Computed values

HSE06 ΔSCF on r2SCAN geometries gives an O atom (neighbours Ga at 1.84 Å (which has 3 O), Zn at 1.95 Å (5 O), Zn at 1.98 Å (5 O); 2.53 Å from the defect) at an O vacancy (charge 0; the missing O was bonded to 1 In, 1 Ga and 2 Zn; nearest metals Ga at 1.5 Å, Zn at 1.7 Å, In at 2.3 Å, Zn at 2.6 Å and Zn at 3.3 Å) in non-crystalline InGaZnO4 (remark: not checked against measurements; a learned potential made the glass) a ΔBE(O 1s) relative to the O mean in the defect-free film of -1.09 eV.